AlEt3 adsorbed on fluorinated wurtzite ZnO(10-10), with 11.9 F per nm², molecularly adsorbed at 0.75 per nm² by HSE06-D3//r²SCAN+rVV10 (remark: not checked against measurements; counts from the monomer, though the vapour can be largely dimers; the surface is metastable, as it has a lower form; a bond of the surface opens) → E_ads (negative for stable adsorption) -1.80 eV
GaN (space group P63mc) with 2.08% S occupancy of the N sites (9.2×10²⁰ S atoms per cm³), periodic dopants in the neutral charge state, lattice vectors of the r2SCAN-relaxed undoped host, spin-orbit effects omitted by r2SCAN (remark: not checked against measurements) → valence-band shift ΔEv relative to the undoped crystal, aligned at the host cores -0.031 eV, band-unfolding weight of the VBM state 98 %, S share of the VB edge 1.0 %, shift of the conduction band minimum on doping, referenced to the host atomic cores -0.009 eV, spectral weight retained by the conduction band edge 98 %, S-projected weight of the conduction-band edge 0.7 %
amorphous In-Ga-Zn-O (In:Ga:Zn = 1:2:1), Ga atom (bonded to 4 O; 3.18 Å from the defect) (the lower in coupling of 2 such) at interstitial H (charge +1; as a hydroxyl; nearest metals Zn at 2.5 Å, Zn at 2.5 Å, Zn at 2.5 Å, Ga at 3.2 Å and Ga at 3.2 Å) by r2SCAN (remark: such values missed their lab check; a learned potential made the glass) → ⁷¹Ga quadrupole coupling constant (C_Q) 11.7 MHz, electric-field-gradient (EFG) asymmetry η 0.62
amorphous Si3N4 with 4.3 NH2 and 4.3 NH per nm², dichlorobis(cyclopentadienyl)hafnium adsorbed, 1.16 nm² cell by r²SCAN+rVV10 (remark: not checked against measurements; one patch of a glass that a learned potential made; the reference surface relaxed to a lower form; the slab has a lower form) → energy of molecular adsorption, with negative values meaning bound -0.97 eV
elementary step Sc(cyclo[CCHCHCHCH])* → Sc* + cyclo[CCHCHCHCH]* over Al3Sc(111) with mixed Al/Sc termination by r²SCAN+rVV10//rev-vdW-DF2 (remark: the same calculation in rev-vdW-DF2 missed its lab check; the saddle has no imaginary mode on a rigid slab; the program warned about an electronic state; a much lower path may exist; DFT didn't follow the whole path) → intrinsic activation energy of the surface step, from the adsorbed reactant 2.02 eV
ZrO2:Ge (25 cat%) in the monoclinic P21/c phase, no applied stress, one SQS realization with cell contents Zr24Ge8O64 by r2SCAN (remark: the monoclinic phase is strongly distorted) → average low-frequency dielectric constant at constant strain 22.1, smallest principal value of εr^S (static) 16.5, median principal value of the static relative permittivity tensor, constant strain 22.0, highest principal static relative permittivity at constant strain 27.6
L12 ScIr3 in Pm-3m by r2SCAN (remark: not checked against measurements) → electron-phonon coupling constant λ 0.894, transport EPC constant λtr 0.900, logarithmic average phonon frequency ω_log 13.9 meV
wurtzite GaN carrying Zn on the cation sublattice at 2.08% site occupancy and O on the anion sublattice at 2.08% site occupancy, no applied stress, one SQS realization with cell contents Ga47ZnN47O by HSE06 (remark: not checked against measurements) → static k value perpendicular to the c-axis at fixed strain 9.30, static relative permittivity εr along c at constant strain 10.32
gas-phase dissociation InCl3(PH3)⁺ (in loosely held pieces) → InCl2(PH3) + Cl⁺ by ωB97M-V//ωB97X-D3(BJ) (remark: not checked against measurements; DFT may falsely share the charge between the ion's pieces) → dissociation energy D_0 7.25 eV
α-quartz silicon dioxide in P3221, pair made of a Ga substitutional on Si and a N substitutional on O, charge 0, spin 1, about C1 symmetry, nucleus: O with 2 Si at 1.59 to 1.62 Å, 2.67 Å from the atom with the most spin by DD-PBE0 on HSE06 geometries → ¹⁷O isotropic hyperfine coupling constant -1.44 MHz, axial component of the ¹⁷O hyperfine tensor, (A∥ − A_iso)/2 -2.70 MHz, electric quadrupole interaction constant eQV_zz/h of O-17 -5.38 MHz, net unpaired spin inside the atomic Voronoi polyhedron 0.030 electrons
reaction cod* → cyclo[CCH2CH2CHCHCH2CH2CH]* + H* on Rh(211), cod: 1,5-cyclooctadiene by r²SCAN+rVV10//rev-vdW-DF2 (remark: the same calculation in rev-vdW-DF2 missed its lab check; the slab's lower magnetic state isn't used) → intrinsic activation energy of the surface step, from the adsorbed reactant 0.39 eV, transition-state level on the energy profile, with the gas-phase reactant as zero -2.77 eV
splitting of Si(GeH3)(OH)2-GeH3 (model cluster for SiGe) at its Si–Ge bond by aqueous HF with two etchant molecules taking part, reactants plus 3 explicit H2O, preformed etchant complex conc. 1 M, associative mechanism by LC-ωPBE-D3(BJ)/SMD//B3LYP-D4 (remark: this method missed its lab check) → G(reactant complex) − G(separated reactants) at 25 °C 24.8 kJ mol⁻¹, relative Gibbs energy of TS1 (Si-F formation, 25 °C, separated reactants taken as zero) 60.5 kJ mol⁻¹, ΔG(INT1, adduct) at 25 °C relative to separated reactants 51.6 kJ mol⁻¹, ΔG of TS2 vs. separated reactants (Si–Ge cleavage, 25 °C) 86.0 kJ mol⁻¹, free energy of intermediate 2, with the bond cleaved and a new group on the centre, relative to the isolated reactants at 25 °C 64.1 kJ mol⁻¹, ΔG‡ of TS3 (step with 2 H transfers) with respect to the separated reactants at 25 °C 68.4 kJ mol⁻¹
polar orthorhombic (Pca21) HfO2 with Ce on 12.5% of the cation sites, (001) film at +2% biaxial strain, one quasi-random Hf28Ce4O64 cell, single domain, axis 1 the long one and 3 along the polarization as counted from fluorite by LDA (remark: not checked against measurements) → elastic stiffness C11 306 GPa, elastic stiffness C22 376 GPa, elastic stiffness C33 348 GPa, elastic stiffness C23 126 GPa, elastic stiffness C13 103 GPa, elastic stiffness C12 111 GPa
amorphous SiBCN with 8 at.% H (Si28B24N54C8H10 model), reaction Si-C + H2O → Si-OH + H-C of one molecule with one Si-C bond, representative scissile bond of 1.81 Å, attacked Si center bearing 2 N and 2 C, departing C bearing 2 B and 2 Si, angled 81°, 104° and 132° from that bond by r²SCAN+rVV10 (remark: not checked against measurements; the glass is a bond-switching model; this glass's gap and easiest reactions may be those of defects) → ΔE(free molecule + empty glass → pre-reaction complex) -0.73 eV
F⁺ fragment ion production via e⁻ + TiFCl → TiCl + F⁺ + 2e⁻ in the gas phase by PBE0-D3(BJ)//ωB97X-D3(BJ) (remark: not checked against measurements) → thermochemical onset at 0 K 23.67 eV
isolated Ca⁰–Sn⁰ atom pair, lowest electronic state found, unrestricted calculation by scalar-relativistic ωB97M-V (remark: unlike r2SCAN's) → net number of unpaired spins at a separation of 0.9 Å 2, net number of unpaired spins at a separation of 2 Å 0.00
sinoite (disilicon dinitride oxide), Cl substitutional on O by r²SCAN with HSE06 band edges (remark: the carriers may be the host's own; the host's gap may be too narrow; the carriers probably lie mostly on the host's atoms; this method missed its lab check) → ε(+1/−1) − Ev 4.06 eV, Ec − ε(+1/−1) 2.55 eV
reactant complex of the gas-phase ligand exchange Cu(iPr-amd) + BH3 → CuH + BH2N(C(CH3)(NCH(CH3)2))(CH(CH3)2), singlet; iPr-amd: N,N'-diisopropylacetamidinate by PW6B95-D3(BJ)//ωB97X-D3(BJ) (remark: not checked against measurements) → ΔH(298 K) relative to separated reactants -120.4 kJ mol⁻¹
low-density amorphous InGaZnO4 (5.24 g/cm³), O atom (bonded to 2 In and 1 Ga; 3.81 Å from the defect) at an O vacancy holding one H (charge +1; as H on metal; the missing O was bonded to 1 In, 1 Ga and 1 Zn; nearest metals In at 2.1 Å, Zn at 2.4 Å, Ga at 3.3 Å, In at 3.5 Å and Zn at 3.7 Å) by r2SCAN (remark: not checked against measurements; a learned potential made the glass; includes a lasting rearrangement of the glass; without the cell's charged background, about 0.2 eV higher per unit of positive charge; with the core hole its sign may differ) → O 1s binding energy shift in the initial-state approximation, relative to the O mean in the pristine film -0.38 eV, initial-state ΔBE(O 1s) vs. the same atom without the defect 0.05 eV
BCl3 adsorbed at the bare (001) face of monoclinic HfO2, molecularly adsorbed at 0.95 per nm² by rev-vdW-DF2//r²SCAN+rVV10 (remark: not checked against measurements; the surface is metastable, as it has a lower form; at best metastable, as a reacted form is lower in r2SCAN+rVV10; a bond of the surface opens) → E_ads (negative for stable adsorption) -2.56 eV
Zr-doped o-HfO2 (Pca2₁) at 75% of the cation sites, with the dopants layered in successive adjacent cation planes perpendicular to a, zero stress, Zr24Hf8O64 supercell, single domain, axis 1 ∥ long axis, axis 3 ∥ P (fluorite reference) by LDA (remark: not checked against measurements) → piezoelectric coefficient d33 -3.2 pm/V, piezoelectric coefficient d31 -0.9 pm/V, piezoelectric coefficient d32 -2.6 pm/V, piezoelectric coefficient d15 -1.9 pm/V, piezoelectric coefficient d24 8.4 pm/V, film piezoelectric modulus d33,f under substrate clamping, along c -4.48 pm/V
amorphous ternary oxide containing indium and gallium in a mole ratio of 1 to 1, Ga atom (bonded to 4 O at 1.83 to 1.85 Å), melt-quench model no. 4, without defects by r2SCAN (remark: such values missed their lab check; a learned potential made the glass) → ⁷¹Ga quadrupole coupling constant (C_Q) 12.8 MHz, electric-field-gradient (EFG) asymmetry η 0.17
B2 MgAu in Pm-3m by RPBE + Boltzmann transport (remark: the same calculation in r2SCAN missed its lab check) → λ_mfp at 295 K, from ρλ/ρe-ph 14.9 nm, current-weighted electron mean free path at 295 K 15.5 nm
gas-phase dissociative ionization e⁻ + tBuCHO → tBu + HCO⁺ + 2 e⁻, parent molecule: 2,2-dimethylpropanal by PBE0-D3(BJ)//ωB97X-D3(BJ) → thermochemical onset at 0 K 11.66 eV
the gas-phase dissociative ionization e⁻ + BCl2(PH3) → BCl(PH3)⁺ + Cl + 2 e⁻ by r²SCAN-D4//ωB97X-D3(BJ) (remark: not checked against measurements) → thermochemical onset at 0 K 11.36 eV
amorphous Ga2O3, O atom (neighbours Ga at 1.87 Å (which has 4 O), Ga at 1.89 Å (5 O), Ga at 1.89 Å (4 O); 3.48 Å from the defect) at an O vacancy holding two H (charge 0; as two H on metals; the missing O was bonded to 3 Ga; nearest metals Ga at 1.6 Å, Ga at 1.8 Å, Ga at 2.7 Å, Ga at 2.8 Å and Ga at 3.4 Å) by LAK on r²SCAN geometries (remark: such values missed their lab check; a learned potential made the glass) → oxygen-17 quadrupolar coupling C_Q 6.13 MHz, electric-field-gradient (EFG) asymmetry η 0.31
gas-phase dissociative electron attachment e⁻ + AlMe2(StBu) → AlMe(StBu)⁻ + CH3 by PBE0-D3(BJ)//ωB97X-D3(BJ) (remark: not checked against measurements) → thermochemical onset at 0 K 2.02 eV
CH2CHCHCH surface species on an MoSi2(112) slab (tetragonal, Si-terminated) by rev-vdW-DF2 → net Bader charge of the adsorbate -1.49 e, ΔΦ_ads at an area of 1.24 nm² per adsorbate -0.15 eV, highest unscaled harmonic adsorbate frequency ω_max 3062 cm-1
Si-Si scission by NH3(aq) (Si model cluster: Si(SiH3)(OH)2-SiH3), explicit solvation by 3 further H2O, 1 mol dm⁻³ etchant, associative mechanism as an alternative to the lowest route found by ωB97M-V/C-PCM//B3LYP-D4 (remark: this method missed its lab check) → maximum Gibbs energy rise from the reactants or any minimum to a later transition state at 25 °C 93.0 kJ mol⁻¹
amorphous ternary oxide containing indium and gallium in a mole ratio of 2 to 1, O atom (bonded to 1 In and 2 Ga; 3.87 Å from the defect) at interstitial H (charge -1; as a hydroxyl; nearest metals In at 2.5 Å, Ga at 2.5 Å, In at 2.6 Å, In at 2.6 Å and In at 2.9 Å) by r2SCAN (remark: such values missed their lab check; a learned potential made the glass; it may ionize in a larger cell; metals trap two of the electrons, and in HSE06 such forms are almost never as stable as charge +1; includes a lasting rearrangement of the glass) → oxygen-17 quadrupolar coupling C_Q 4.23 MHz, electric-field-gradient (EFG) asymmetry η 0.64
alpha-aluminum oxide, Al vacancy, spin magnetic moments of 2 and 1 μB in charge states -1 and -2, respectively, metastable in charge state -1 by HSE06 + one-dimensional multiphonon theory (remark: the carrier changes its orbital on the way; from an extrapolated curve; near or past the s-wave limit, so it only shows fast capture; such values missed their lab check badly, and real capture can be far faster) → σp (direct multiphonon, 300 K, q = -2) 6e-14 cm², σp (direct multiphonon, 150 K, q = -2) 1.1e-13 cm², σp (direct multiphonon, 450 K, q = -2) 4.3e-14 cm², nonradiative hole capture coefficient at 300 K, direct multiphonon emission, for a centre initially in charge state -2 4.8e-07 cm³/s, activation energy of the hole capture cross section near 300 K for charge state -2 -0.02 eV
clean NiAl(110) surface, Cl atom (in Cl3Si; bonded to Si, and to Al of the surface) of reacted SiCl4 (split into Cl3Si (on Al and Ni) and Cl (on Al and Ni)), coverage 1.08 × 10¹⁴ cm⁻² by r²SCAN ΔSCF on r²SCAN+rVV10 geometries (remark: not checked against measurements; other products may be lower) → ΔBE(Cl 2p3/2) vs. Cl bonded to Si in SiCl4(g) (adsorbate-free surface work function Φ added) -2.69 eV, Cl 2p3/2 XPS shift due to initial-state effects, relative to Si-bound Cl in SiCl4 vapor, after adding the work function of the surface without adsorbate 0.02 eV, final-state term of ΔBE(Cl 2p3/2) vs. Cl bonded to Si in gas-phase SiCl4, after adding the work function Φ of the adsorbate-free surface -2.71 eV